DFT results

| formula | symmetry | case | functional | remark | result |
|---|---|---|---|---|---|
| homogeneous gas-phase protolytic reaction between TaF₃I₂ and HI producing TaF₂I₃ and HF | - | - | transition-state theory with Eckart tunneling on ωB97M-V//ωB97X-D3(BJ) | this method missed its lab check on rates | log10 k at 100 °C (high-pressure limit, k in cm³ molecule⁻¹ s⁻¹) -20.6; log10 k at 200 °C (high-pressure limit, k in cm³ molecule⁻¹ s⁻¹) -19.2; log10 k at 300 °C (high-pressure limit, k in cm³ molecule⁻¹ s⁻¹) -18.3; log10 k at 400 °C (high-pressure limit, k in cm³ molecule⁻¹ s⁻¹) -17.6 |
| Pca2₁ ZrO₂ with Mg on 6.25% and Mo on 6.25% of the cation sites | - | no applied stress, one SQS realization with cell contents Zr₂₈Mg₂Mo₂O₆₄ | r2SCAN+rVV10 | - | mean BEC of Mg 2.38 e; mean BEC of Zr 5.40 e; mean BEC of Mo 6.35 e; mean BEC of O -2.63 e |
| Si2N2O | Cmc21 | Al on Si's site next to N on O's site, in its lowest form at each charge | DD-r2SCAN | the supercell may bias an open shell's anisotropy; not checked against measurements | rate of change of formation energy with (001) in-plane biaxial tensile strain at charge 0 -165 meV/%; slope of defect formation energy vs. axial tensile strain, uniaxial stress in the [100] direction, q = 0 -54 meV/% |
| dissociation of adsorbed CH₃N(C)CHCH(O)N(CH₂)CH₃ into adsorbed CH₃N(C)CHCH(O)N(CH)CH₃ and H on Co(0001) | - | - | optB88-vdW//rev-vdW-DF2 | not checked against measurements | energy of reaction with all species adsorbed separately -0.01 eV |
| amorphous indium gallium zinc oxide with an atomic ratio of In:Ga:Zn = 2:3:1 | - | O atom (neighbours Ga at 1.86 Å (which has 3 O), Ga at 1.87 Å (4 O), In at 2.18 Å (5 O); 2.92 Å from the defect) at an O vacancy with one H 2.3 Å away (charge 0; as H on metal; the missing O was bonded to 2 Ga and 1 Zn; the metals nearest to the vacant site are Ga at 1.6 Å, Zn at 2.6 Å, Ga at 2.9 Å, Zn at 3.4 Å and Ga at 3.4 Å) | LAK on r2SCAN geometries | a learned potential made the glass; this form is never the stable one in HSE06 | l = 0 component of the spin population in the atom's PAW augmentation sphere 0.009 electrons; p-electron spin moment of the atom within its PAW sphere 0.058 electrons |
| CO_ads on iridium (100) | - | - | detailed balance with unit sticking on rev-vdW-DF2 | this method missed its lab check on binding energies | desorption rate constant at 200 °C, log10(k/s⁻¹) -7.5; desorption rate constant at 300 °C, log10(k/s⁻¹) -3.5; desorption rate constant at 400 °C, log10(k/s⁻¹) -0.7 |
| the reaction N2H4* → NH2NH* + H* on Rh(111) precovered with 1.3 hfac per nm² | - | 1.57 nm² cell, hfac: hexafluoroacetylacetonate | RPBE//rev-vdW-DF2 | the clean surface's cell may differ in width | ΔE_a,app (covered − clean), with gas-phase reference states -0.22 eV |
| MgO | Fm-3m | N on O's site next to a vacancy of Mg, charge +1, spin 1, about Cs symmetry, nucleus: O with 5 Mg at 1.98 to 2.07 Å, 2.54 Å from the atom with the most spin, mean of 2 alike | DFT-HSE06 | - | ¹⁷O isotropic hyperfine coupling constant -8.93 MHz; axial component of the ¹⁷O hyperfine tensor, (A∥ − A_iso)/2 -4.74 MHz; ¹⁷O quadrupole coupling constant 1.18 MHz; asymmetry parameter η 0.22; spin density integrated over the atom's Voronoi cell 0.052 electrons; local s-channel spin population (PAW-sphere projection) 0.003 electrons |
| Pca2₁ HfO₂ with Mg on 3.12% and Ta on 6.25% of the cation sites | - | unstressed, a single quasi-random Hf₂₉Ta₂MgO₆₄ supercell, uniform P reversal in which polar and spacer layers trade places | DFT-r2SCAN | not checked against measurements | polarization reversal barrier 52.7 meV per formula unit; energy of the switched state referenced to the as-built state, dopants staying on the same sites -1.5 meV per formula unit; c-axis spontaneous polarization, half the polarization change on switching 51.8 μC cm⁻² |
| alpha-quartz GeO₂ | P3₁21 | point defect Mg_Ge, total magnetic moment 0 μB for q = 0 and 1 μB for q = -1, metastable configuration at q = -1 | DFT-HSE06 | it has rearranged away from the named sites | ΔQ (0/-1) 6.19 amu^½ Å; largest single-atom relaxation between charge states 0 and -1 0.83 angstrom |
| polar orthorhombic HfO₂ | Pca2₁ | V_Hf-Hᵢ associate, charge -1, C1 symmetry, atom: the defect's H, with 1 O as neighbours | DFT-r2SCAN | - | ω_E (stiffest axis, all other atoms clamped) 3409 1/cm; middle principal Einstein frequency of the atom with the rest of the lattice held fixed 1004 1/cm; Einstein wavenumber along the softest principal axis (all other atoms fixed) 540 1/cm |
| amorphous In2O3 | - | O atom (bonded to 4 In at 2.09 to 2.30 Å), defect-free, quenched sample 5 | DFT-r2SCAN | such values missed their lab check; a learned potential made the glass | ¹⁷O C_Q 1.50 MHz; electric field gradient asymmetry parameter 0.16 |
| monoclinic HfO₂ (P21/c) alloyed with Y and W at 6.25% and 3.12% of the metal sites, respectively | - | no applied stress, one SQS realization with cell contents Hf₂₉Y₂WO₆₄ | r2SCAN+rVV10 | - | effective coordination number of yttrium 6.7; mean bond length around Y 2.246 angstrom; effective coordination number of hafnium 6.7; mean bond length around Hf 2.126 angstrom; effective coordination number of tungsten 6.2; mean bond length around W 1.966 angstrom |
| alpha-cristobalite SiO₂ (101) surface carrying 4.9 × 10¹⁴ single silanols/cm² | - | band of the bend of OH bonded to Hf and Si (mixed with the Si-O stretch of OH bonded to Si; bend of OH bonded to Si; the higher in wavenumber of 2 such; 2 modes per cell) at the reacting site before the step Hf-O-H* + ZnEt2 → Hf-O-ZnEt* + C2H6 (earlier: HfCl4 binds at O-H and loses Cl as HCl, then H2O replaces the grafted group's Cl with OH, releasing HCl (three times)), supercell cross-section 1.6 nm² | rev-vdW-DF2 | not checked against measurements | integrated IR absorption intensity per cell, polarised along the surface normal 16 km/mol |
| surface reaction W(C₂H₅)Cl₅* + H* ⟶ WCl₅* + C₂H₆* on the W(110) slab | - | - | rev-vdW-DF2 | this method missed its lab check; only an estimate, as no saddle converged | activation barrier from reactants adsorbed at infinite separation 0.08 eV |
| hydroxylated wurtzite ZnO (10-10) with terminal OH, bridging OH and H₂O densities of 3.0, 3.0 and 3.0 nm⁻² respectively | - | reaction O-H* + AlMe2(OiPr) → O-AlMe(OiPr)* + CH4 (first ligand exchange), periodic surface cell, 1.34 nm² | transition-state theory on RPBE//r2SCAN+rVV10 | r2SCAN+rVV10 missed its lab check on barriers | log10 of the surface reaction rate constant in s⁻¹, starting from the adsorbed state, at 100 °C 0.9; log10 of the surface reaction rate constant in s⁻¹, starting from the adsorbed state, at 200 °C 3.4; log10 of the surface reaction rate constant in s⁻¹, starting from the adsorbed state, at 300 °C 5.0; log10 of the surface reaction rate constant in s⁻¹, starting from the adsorbed state, at 400 °C 6.2 |
| MoC | P-6m2 | vacancy-assisted vanadium migration, occupying the Mo lattice site, associated with a missing Mo atom | RPBE on r2SCAN geometries | not checked against measurements; activation energies built on it missed their lab check | migration energy in the (001) plane 2.79 eV; upper bound on the migration barrier for three-dimensional diffusion 3.21 eV; highest saddle-point energy for solute jumps, relative to the most stable solute–vacancy pair 2.23 eV |
| a free-standing (001) film of 6 cation layers cut from monoclinic (P21/c) ZrO2 | - | 2×1 cell, bare, doped with 1 Al for Zr and 1 F for O per 54 Å² cell, dopants in the outermost cation layer | r2SCAN+rVV10 | not checked against measurements | effective coordination number averaged over Al sites 3.9; mean Al bond distance 1.787 angstrom; average Bader charge on the aluminum atoms 2.47 e; mean F–cation coordination number 1; mean F bond distance 1.920 angstrom; average Bader charge on the fluorine atoms -0.71 e |
| layered hexagonal (held flat) ZnS with Cd on 41.7% of the cation sites | - | stress-free, one quasi-random Zn28Cd20S48 cell | DFT-r2SCAN | not checked against measurements | a-axis lattice parameter 4.128 angstrom; cell parameter c 5.877 angstrom |
| amorphous indium gallium zinc oxide with an atomic ratio of In:Ga:Zn = 5:1:6 | - | O atom (bonded to 2 In and 2 Zn at 1.93 to 2.19 Å), undefected host, quenched structure no. 6 | DFT-r2SCAN | such values missed their lab check; a learned potential made the glass | ¹⁷O C_Q 1.52 MHz; electric field gradient asymmetry parameter 0.53 |
| ordered Hf₀.₅Zr₀.₅O₂ | Pc | point defect W_Hf, polar orthorhombic phase, Hf and Zr in alternate (001) planes, charge 0, spin 1, about C1 symmetry, nucleus: Hf with 7 O at 2.03 to 2.26 Å, 3.5 Å from the atom with the most spin | r2SCAN on HSE06 geometries | hardly checked against measurements for such a metal; the isotropic part lacks core polarization | isotropic component of the ¹⁷⁷Hf hyperfine tensor 6.83 MHz; dipolar ¹⁷⁷Hf hyperfine coupling constant T (A∥ = a_iso + 2T) 0.30 MHz |
| amorphous GeSe | - | reaction Ge-Se + NH3 → Ge-NH2 + H-Se of one molecule with one Ge-Se bond, at one 2.4 Å bond picked as typical, with the attacked Ge bonded to 4 Se, and the leaving Se to 2 Ge at an angle of 98° to the bond | rev-vdW-DF2 on r2SCAN+rVV10 geometries | not checked against measurements; a learned potential made the glass; other bonds change too | energy of the unreacted molecule adjacent to the bond vs. the isolated molecule and guest-free glass 0.35 eV |
| monoclinic ZrO2 | P21/c | Hf on Zr's site next to Ti on Zr's site, charge -1, spin 1/2, about C1 symmetry, nucleus: Hf with 7 O at 2.07 to 2.26 Å, part of the defect, 3.43 Å from the atom with the most spin | r2SCAN on HSE06 geometries | hardly checked against measurements for such a metal; the isotropic part lacks core polarization | isotropic component of the ¹⁷⁷Hf hyperfine tensor -0.40 MHz; dipolar ¹⁷⁷Hf hyperfine coupling constant T (A∥ = a_iso + 2T) 0.04 MHz |
| AlN | - | Li_Al-S_N associate, charge +1, spin 1, about Cs symmetry, nucleus: S with 3 Al at 2.22 to 2.25 Å and 1 Li at 2.27 Å, part of the defect, 3.03 Å from the atom with the most spin | DFT-HSE06 | the isotropic part lacks core polarization | smallest-magnitude principal value of the ³³S hyperfine tensor 19.8 MHz; principal component of A(³³S) with the second-largest magnitude 23.4 MHz; largest-magnitude principal value of the ³³S hyperfine tensor 35.4 MHz |